Computed values

formula, space group, theory, remark, formation enthalpy [eV per atom]
C10H18Br2N4Te2Sn, P-1, GAM, doubtful: it includes the strain energy of another functional's geometry, -0.16
UCd, P4/mmm, r²SCAN, -, 0.14
VCo2PdN, P4/mmm, r²SCAN, -, -0.29
Pb3SnSe4, I4/mmm, LDA, -, -0.50
In3Al4P4As3, R3m, MACE-MPA-0 (machine-learned potential), -, -0.38
Ca2Ag2ZnNi7, Pm, optB86b-vdW, doubtful: it includes the strain energy of another functional's geometry, -0.14
Hf3CoO, Cmcm, r²SCAN+rVV10, doubtful: it includes the strain energy of another functional's geometry, -1.35
Mg2MnPN4, Fmm2, MACE-MPA-0 (machine-learned potential), -, -0.68